First-principles data

Q: What does r2SCAN with independent particles and HSE06's gap give for tetragonal Al2GeTe (I-42d) (gap: HSE06, wavelength: 589, thickness: 500)?
A: The spread of the absorption onset energy E_onset between polarisations is 0.11 eV, the absorption coefficient at 589 nm is 0.02 per μm, the theoretical maximum solar cell efficiency for a film 500 nm thick is 10.4 % and the independent-particle electronic dielectric constant is 9.72.

Task: estimate the r2SCAN with independent particles and HSE06's gap result for orthorhombic CaHfO3 (gap: HSE06, wavelength: 257, thickness: 500).
Answer: spread of the absorption onset energy E_onset between polarisations 0.12 eV, absorption coefficient at 257 nm 0.00 per μm, theoretical maximum solar cell efficiency for a film 500 nm thick 0.0 %, independent-particle electronic dielectric constant 3.82 and Abbe value 45.2

Q: What does r2SCAN with independent particles and HSE06's gap give for tetragonal Ba3O5Si (I4/mcm) (gap: HSE06, wavelength: 589, thickness: 500)?
A: The spread of the absorption onset energy E_onset between polarisations is 0.12 eV, the absorption coefficient at 589 nm is 0.00 per μm, the theoretical maximum solar cell efficiency for a film 500 nm thick is 0.0 %, the independent-particle electronic dielectric constant is 3.40 and the Abbe value is 47.1.